Sc2InP (scandium indium phosphide) [R-3m] by GAM => density of electronic states g(E) within roughly 0.2 eV on either side of the Fermi level 0.602 states/eV per atom, Fermi velocity averaged over the Fermi surface 4.197 10⁵ m/s
CdAlCl5 [Immm] by optB88-vdW => wavenumber of the lowest-lying optical phonon at the Brillouin zone centre (negative if imaginary) -76.98 1/cm
MnRh2Ga [I4/mmm] by MACE-MPA-0 (machine-learned potential) => volume per atom 14.0 A^3/atom
Sn2PtS6 (tin platinum sulfide), 2D sheet by HSEsol => theoretical band-gap energy 2.35 eV
Sc5Co4Ga intermetallic [P4/mmm] by SevenNet-l3i5 (machine-learned potential) (remark: without LO-TO splitting) => top zone-centre optical mode 288 1/cm
SnZrO3 (tin zirconium oxide) [P4mm], +1% [110] uniaxial strain by DFT (LDA) => theoretical direct band gap 2.077 eV
Mg2Cd2HgTe5 (magnesium cadmium mercury telluride) [Cm], +1% biaxial strain parallel to (001) by DFT-r2SCAN => directionally averaged hole effective mass (harmonic mean) 0.296 mₑ, strain energy per atom 0.992 meV/atom, mean in-plane stress (negative in compression) 0.489 GPa
Mg3HgZn4Se8 (magnesium mercury zinc selenide) [P3m1], -2% biaxial strain parallel to (0001) by DFT-r2SCAN => theoretical direct band gap 0.994 eV